4H-SiC, Se substitutional on C (SeC), 4H phase, defect on the C h site, charge state +2, without free-carrier scattering, orientationally averaged by HSE06 (partly with r2SCAN force constants) + T-matrix and Boltzmann transport (remark: the same calculation in r2SCAN missed its lab check on dopants that give free carriers; the defect's scattering is probably a little low; rough, as it's largely extrapolated to long waves) → κph (T = 300 K, n_def = 1 × 10²¹ cm⁻³) 70.7 W/m-K
rhombohedral GaInZnO₄ [R3m, No. 160], Na substitutional on In (NaIn), ordered approximant, 1e20 defects/cc, each with charge -2, excl. free-carrier scattering, directional avg. by r2SCAN + T-matrix and Boltzmann transport (remark: this method missed its lab check on dopants that give free carriers; the defect's scattering is probably a little low; the change in the bonds probably reaches beyond the atoms calculated; the real, disordered material conducts heat much less well) → κ_lat at 300 K with the defect modeled as a pure force-constant perturbation 19.9 W/m-K
zinc-blende BP, Sb substitutional on B (SbB), charge +2, defect conc. 1E20 cm-3, w/o free-carrier scattering by r2SCAN + T-matrix and Boltzmann transport (remark: this method missed its lab check on dopants that give free carriers) → lattice thermal conductivity κL at 300 K for a boundary mean free path of 20 nm 26.3 W/m-K, lattice thermal conductivity κL at 300 K for a boundary mean free path of 100 nm 56.2 W/m-K, lattice thermal conductivity κL at 300 K for a boundary mean free path of 1000 nm 87.2 W/m-K
alpha-Ga₂O₃ [R3̄c, No. 167], In substitutional on Ga (InGa), neutral defects, 1 × 10²⁰ cm⁻³, directionally averaged by HSE06 (partly with r2SCAN force constants) + T-matrix and Boltzmann transport (remark: the same calculation in r2SCAN missed its lab check) → κ_lat at 300 K with the defects modeled as pure mass disorder 14.2 W/m-K, κ_lat at 300 K with the defect modeled as a pure force-constant perturbation 14.4 W/m-K
ZnO, Bi substitutional on Zn (BiZn), charge +1, defect conc. 1E20 cm-3, w/o free-carrier scattering by PBEsol (partly with r2SCAN force constants) + T-matrix and Boltzmann transport (remark: the same calculation in r2SCAN missed its lab check on dopants that give free carriers; the defect's scattering is probably a little low) → κL (⊥ c, 300 K) 22.0 W/m-K, κph(300 K) along c 25.3 W/m-K
rutile SnO2 [P42/mnm], W on Sn's site, charge +2, no free-carrier scattering, 1e20 defects/cm³, averaged over directions by PBEsol (partly with r2SCAN force constants) + T-matrix and Boltzmann transport (remark: the same calculation in r2SCAN missed its lab check on dopants that give free carriers; the defect's scattering is probably a little low; the change in the bonds probably reaches beyond the atoms calculated) → lattice thermal conductivity κL at 300 K for a boundary mean free path of 20 nm 8.75 W/m-K, lattice thermal conductivity κL at 300 K for a boundary mean free path of 100 nm 14.6 W/m-K, lattice thermal conductivity κL at 300 K for a boundary mean free path of 1000 nm 21.4 W/m-K
AlSb, C substitutional on Al (CAl), charge +1, defect conc. 1E20 cm-3, w/o free-carrier scattering by r2SCAN + T-matrix and Boltzmann transport (remark: this method missed its lab check on dopants that give free carriers; the defect's scattering is probably a little low) → κ_lat at 300 K with the defect modeled as a pure force-constant perturbation 31.7 W/m-K
AlN, Ba substitutional on Al (BaAl), charge state -1, free-carrier scattering neglected, defect concentration 1 × 10²⁰ cm⁻³, directionally averaged by PBEsol (partly with r2SCAN force constants) + T-matrix and Boltzmann transport (remark: the same calculation in r2SCAN missed its lab check on dopants that give free carriers; the defect's scattering is probably a little low; from a small supercell, whose images affect the defect strongly) → κ_lat at 300 K with the defect modeled as a pure force-constant perturbation 119 W/m-K
zinc-blende GaAs [F-43m], Sn on As's site, charge -1, no free-carrier scattering, 1e20 defects/cm³ by HSE06 (partly with r2SCAN force constants) + T-matrix and Boltzmann transport (remark: the same calculation in r2SCAN missed its lab check on dopants that give free carriers) → κ_lat at 300 K with the defects modeled as pure mass disorder 40.8 W/m-K
rutile GeO2 [P42/mnm], Hf on Ge's site, neutral, averaged over directions by PBEsol (partly with r2SCAN force constants) + T-matrix and Boltzmann transport (remark: the same calculation in r2SCAN missed its lab check) → lattice thermal conductivity at 300 K for a defect concentration of 1 × 10¹⁷ cm⁻³ 44.9 W/m-K, 300 K lattice thermal conductivity at a defect density of 1E18 cm-3 44.7 W/m-K, lattice heat conductivity for 1 × 10¹⁹ defects per cubic centimeter at 300 K 42.7 W/m-K, lattice thermal conductivity at 300 K for a defect concentration of 1 × 10²⁰ cm⁻³ 32.6 W/m-K, κph (T = 300 K, n_def = 1 × 10²¹ cm⁻³) 15.1 W/m-K
Ge, As at an interstitial site (Asᵢ), q = -1, no scattering by free electrons or holes by r2SCAN + T-matrix and Boltzmann transport (remark: this method missed its lab check on dopants that give free carriers; rough, as an atom is too loosely held to be harmonic) → lattice thermal conductivity at 300 K for a defect concentration of 1 × 10¹⁷ cm⁻³ 60.2 W/m-K, 300 K lattice thermal conductivity at a defect density of 1E18 cm-3 58.7 W/m-K, lattice heat conductivity for 1 × 10¹⁹ defects per cubic centimeter at 300 K 49.9 W/m-K, lattice thermal conductivity at 300 K for a defect concentration of 1 × 10²⁰ cm⁻³ 28.3 W/m-K, κph (T = 300 K, n_def = 1 × 10²¹ cm⁻³) 10.3 W/m-K
β-Si₃N₄, Sb substitutional on Si (SbSi), charge state +1, free-carrier scattering neglected, defect concentration 1 × 10²⁰ cm⁻³, directionally averaged by HSE06 (partly with r2SCAN force constants) + T-matrix and Boltzmann transport (remark: the same calculation in r2SCAN missed its lab check on dopants that give free carriers; may not be converged in the phonon mesh; this method makes the pure crystal's conductivity far too high) → κ_lat at 300 K with the defects modeled as pure mass disorder 84.4 W/m-K
MgO [Fm-3m], Pt on Mg's site, neutral, 2 unpaired electrons by r2SCAN + T-matrix and Boltzmann transport (remark: this method missed its lab check; leaves out scattering by the defect's spin or reorientation) → lattice thermal conductivity at 300 K for a defect concentration of 1 × 10¹⁷ cm⁻³ 53.7 W/m-K, 300 K lattice thermal conductivity at a defect density of 1E18 cm-3 53.3 W/m-K, lattice heat conductivity for 1 × 10¹⁹ defects per cubic centimeter at 300 K 50.1 W/m-K, lattice thermal conductivity at 300 K for a defect concentration of 1 × 10²⁰ cm⁻³ 37.3 W/m-K, κph (T = 300 K, n_def = 1 × 10²¹ cm⁻³) 15.0 W/m-K
c-In₂O₃, O vacancy, q = +2, no scattering by free electrons or holes by HSE06 (partly with r2SCAN force constants) + T-matrix and Boltzmann transport (remark: the same calculation in r2SCAN missed its lab check on dopants that give free carriers; the defect's scattering is probably a little low; the change in the bonds probably reaches beyond the atoms calculated; a lower structure may have been missed; this charge state may not be the stable one) → lattice thermal conductivity at 300 K for a defect concentration of 1 × 10¹⁷ cm⁻³ 12.8 W/m-K, 300 K lattice thermal conductivity at a defect density of 1E18 cm-3 12.7 W/m-K, lattice heat conductivity for 1 × 10¹⁹ defects per cubic centimeter at 300 K 12.5 W/m-K, lattice thermal conductivity at 300 K for a defect concentration of 1 × 10²⁰ cm⁻³ 11.1 W/m-K, κph (T = 300 K, n_def = 1 × 10²¹ cm⁻³) 7.01 W/m-K
BN [F-43m], Zn on B's site, charge +1, 2 unpaired electrons, no free-carrier scattering, 1e20 defects/cm³ by PBEsol (partly with r2SCAN force constants) + T-matrix and Boltzmann transport (remark: the same calculation in r2SCAN missed its lab check on dopants that give free carriers; the defect's scattering is probably a little low; leaves out scattering by the defect's spin or reorientation; rough, as its spin state depends on the k-points) → κ_lat at 300 K with the defect modeled as a pure force-constant perturbation 384 W/m-K
C [Fd-3m], Br on C's site, charge +1, no free-carrier scattering, 1e20 defects/cm³ by PBEsol (partly with r2SCAN force constants) + T-matrix and Boltzmann transport (remark: the same calculation in r2SCAN missed its lab check on dopants that give free carriers; from a small supercell, whose images affect the defect strongly; the force constants are rough) → κ_lat at 300 K with the defects modeled as pure mass disorder 589 W/m-K, κ_lat at 300 K with the defect modeled as a pure force-constant perturbation 576 W/m-K
wurtzite BeO [P6₃mc, No. 186], C substitutional on Be (CBe), charge +2, defect conc. 1E20 cm-3, w/o free-carrier scattering by HSE06 (partly with r2SCAN force constants) + T-matrix and Boltzmann transport (remark: the same calculation in r2SCAN missed its lab check on dopants that give free carriers; the defect's scattering is probably a little low) → κL (⊥ c, 300 K) 191 W/m-K, κph(300 K) along c 183 W/m-K
cubic BAs [F4̄3m, No. 216], Y substitutional on B (YB), charge state 0, off-center Y resembling a vacancy-interstitial pair, defect density 1e20 cm⁻³ by HSE06 (partly with r2SCAN force constants) + T-matrix and Boltzmann transport (remark: the same calculation in r2SCAN missed its lab check; from a small supercell, whose images affect the defect strongly) → lattice thermal conductivity κL at 300 K for a boundary mean free path of 20 nm 15.5 W/m-K, lattice thermal conductivity κL at 300 K for a boundary mean free path of 100 nm 31.8 W/m-K, lattice thermal conductivity κL at 300 K for a boundary mean free path of 1000 nm 49.6 W/m-K
AlAs, Zn at an interstitial site (Znᵢ), charge +2, defect conc. 1E20 cm-3, w/o free-carrier scattering by PBEsol (partly with r2SCAN force constants) + T-matrix and Boltzmann transport (remark: the same calculation in r2SCAN missed its lab check on dopants that give free carriers; the defect's scattering is probably a little low) → phonon thermal conductivity at 300 K including only the defect's force-constant perturbation and not its mass 44.0 W/m-K